Computed values

Q: What does PET-OMAD-S (machine-learned potential) give for AlInTe2 (space group Cc, #9)?
A: The volume per atom is 29.7 Å³/atom.